Computed values

DFT-r2SCAN gives LuP₂Ru₂ (I4/mmm) a magnetic moment of 0.00 μB per atom.